Simulation summary

Calculations on a neutral Sr vacancy in SrIr2B2 [Fddd] (30-atom cell) with GAM yield a DOS within ~0.4 eV of EF of 0.214 states/eV per atom. Calculations on the (11-20) facet of InAl4N2P3 [R3m, rhombohedral] (3.6 Å thick film) with SG4 yield a theoretical smallest direct gap of 1.951 eV. With vdW-DF3-opt1, we obtain for a neutral Xe interstitial in Pd5Al3 [P63/mcm] (32-atom cell) a DOS within ~0.4 eV of EF of 0.293 states/eV per atom. Calculations on the (11-20) facet of cesium potassium gold arsenide (Cs3K2AuAs2) [R-3m, rhombohedral] (14.9 Å thick film) with HISS yield an E_vac − E_CBM of 1.63 eV. Calculations on SrCaCu2O4 [I4/mmm] with r2SCAN yield a volume of 12.5 A^3/atom. Calculations on AgCu2 intermetallic [P-3m1, trigonal] with r2SCAN yield a cell parameter a of 2.720 Å and a lattice constant c of 6.377 Å. With HSE06, we obtain for neutral H in an interstitial position in titanium iridium germanide (Ti2IrGe2) [P4/mnc, tetragonal] (vs. pure elements, 40 atoms/cell) (remark: doubtful: it includes the strain energy of another functional's geometry) a ΔEf of 0.19 eV. Calculations on a film, in (100) orientation, of NbPd intermetallic (thickness ≈ 9 Å, indices referred to the ordered cell) with HSE06 yield a DOS within ~0.2 eV of EF of 0.784 states/eV per atom.